MnP-type MoAs | r2SCAN meta-GGA | r2SCAN resistivity of a square wire of width 8 nm at 300 K, including any spin-orbit correction: 63.2 uOhm cm | Drude momentum relaxation time of electrons at 300 K in r2SCAN, with any spin-orbit coupling correction included: 9.3 fs | phonon-limited electrical resistivity at 77 K from the Ziman formula: 8.43 uOhm cm | plasma energy ħω_p calculated with r2SCAN, including any SOC shift: 3.06 eV | d ln ρ$_e$-ph/dT at T = 300 K (r2SCAN, SOC-corrected where applicable): 0.365 % per K | resistivity along the most resistive direction divided by that along the least resistive (r²SCAN, any spin-orbit correction included): 1.85
cuspidine-type Nd$_4$Al$_2$O$_9$ | r2SCAN+rVV10 | mass density: 5.73 g cm⁻³ | energy relative to competing phases: 52 meV/atom
Fe$_6$ZnInN$_2$ (space group No. 166) | Meep, on r2SCAN | contrast for dense lines and spaces on the mask: 94.0 % | two-pitch best-focus delta of the mask: 9.0 nm
2H-WTe$_2$ (space group No. 194) | HSE06 hybrid DFT | calculated minimum direct energy gap: 1.35 eV
Bi$_6$FeNb$_3$O$_{18}$ (space group No. 1) | r2SCAN meta-GGA | shear modulus: 48 GPa | Young's modulus (Y): 117 GPa
Sr$_2$Zn$_3$Al (space group No. 187) | r2SCAN meta-GGA | r2SCAN resistivity of a square wire of width 8 nm at 300 K, including any spin-orbit correction: 32.9 uOhm cm | Drude momentum relaxation time of electrons at 300 K in r2SCAN, with any spin-orbit coupling correction included: 7.0 fs | phonon-limited electrical resistivity at 77 K from the Ziman formula: 5.50 uOhm cm | plasma energy ħω_p calculated with r2SCAN, including any SOC shift: 5.05 eV | d ln ρ$_e$-ph/dT at T = 300 K (r2SCAN, SOC-corrected where applicable): 0.347 % per K | resistivity along the most resistive direction divided by that along the least resistive (r²SCAN, any spin-orbit correction included): 1.90
Cu$_4$TiTe$_4$ (space group No. 121) | r2SCAN meta-GGA | shear modulus: 28 GPa | Young's modulus (Y): 73 GPa
LiGdTe$_2$ (space group No. 166), (10$\bar{1}$7) face | r2SCAN meta-GGA | surface formation energy: 0.32 J m-2
4H-SiC (space group P63mc), (11-20) surface | r2SCAN meta-GGA | surface formation energy: 3.04 J m-2 [lab value: SiC (hexagonal, P63mc): mean surface energy = 3 J/m²]
ordered Sc$_{0.25}$Ga$_{0.75}$N (space group No. 8) | HSE06 hybrid DFT | E$_{form}$: -0.80 eV atom⁻¹
Ga$_8$O$_5$(BO$_4$)(BO$_3$)$_3$ (space group No. 8) | DD-r2SCANH with spin-orbit coupling | energy by which the lowest direct gap exceeds the band gap with the DD-r2SCANH functional: 0.02 eV
Ca7Tl2AlO2 (space group Amm2) | r2SCAN, for the best-conducting or the mean polarisation (remark: above a zero of ε1 at 0.68 eV that is too damped to count) | lowest plasmon resonance energy (max-conductivity or avg. polarization): 8.48 eV
BiCuW$_2$O$_8$ (space group No. 2), element: O, site: O2 | BSE on r2SCAN | Bethe-Salpeter exciton binding energy E$_b$ of the first O 1s absorption peak: 0.6 eV | linear dichroism at the O 1s absorption edge: 2.92 Mb
Pd3Te4 (space group R-3m) | the bands' velocities (r2SCAN, with PBEsol's spin-orbit correction) | intraband plasma energy at the r2SCAN level: 4.67 eV
Cs$_3$FeO$_3$ (space group No. 14) | HSE06 hybrid DFT | calculated E$_g$: 3.50 eV
ordered Cd$_{0.5}$Zn$_{0.5}$Te$_{0.5}$S$_{0.5}$ (space group No. 160) | HSE06+D3 | calculated minimum direct energy gap: 1.59 eV | calculated E$_{gap}$ with SO coupling: 1.31 eV | mass density: 5.40 g cm⁻³ | energy relative to competing phases: 70 meV/atom